First-principles data

* Ti2Fe4SnC in P4/mmm: DFT (PBE) volume per atom 12 A^3/atom
* HfTiN2 in Pmmn, no. 59, -3% biaxial strain in the (001) plane, other dimensions held: r2SCAN meta-GGA N(E) within ~0.2 eV of EF 0.328 states/eV per atom, strain-induced change in total energy 43.35 meV/atom, mean in-plane stress σ∥ (positive = tensile) -23.26 GPa
* LuTaO4 in Cmmm, no. 65: r2SCAN meta-GGA (remark: doubtful) hole effective mass mh* harmonically averaged over directions 2.147 m₀
* NbW3 in Cmmm: SevenNet-l3i5 (machine-learned potential) volume per atom 17 A^3/atom